## Zr$_{6}$NbRh$_{5}$ in C2/m, no. 12, Ti replacing Zr (TiZr) (next to 2 Nb and 6 Rh), 1 in 12
r2SCAN results
electronic density of states near the Fermi level (within about 0.4 eV): 0.720 states/eV per atom

## GaAl$_{5}$N$_{3}$As$_{3}$ in P1, no. 1, neutral vacancy on the N sublattice (VN) (site 1 of 3), 24-atom cell
HSE06 results
electronic density of states near the Fermi level (within about 0.4 eV): 0.081 states/eV per atom

## IrRhPd in P-3m1, no. 164, (10-10) surface, 7.0 Å film
r2SCAN+SOC results
electronic density of states near the Fermi level (within about 0.2 eV): 1.411 states/eV per atom

## V$_{2}$RhPd$_{2}$ in I4/mmm, no. 139
r2SCAN results
volume: 13.9 Å³ per atom

## Sc$_{3}$CoIn$_{2}$ in P4/mmm, no. 123, (110) surface, 6.7 Å film
r2SCAN+rVV10 results
surface energy γ: 1.51 J m-2

## La$_{3}$GeS$_{2}$ in P-3m1, no. 164, (11-20) surface, 8.5 Å film
r2SCAN results
work function Φ: 2.84 eV

## Ba$_{6}$Mg$_{2}$In in Fmmm, no. 69, (100) surface, 6.1 Å film
PBEsol results
electronic density of states near the Fermi level (within about 0.2 eV): 1.074 states/eV per atom

## CaCdNb$_{4}$O$_{12}$ in C2/m, no. 12
mBEEF results
remark: doubtful: it includes the strain energy of another functional's geometry
heat of formation: -2.85 eV per atom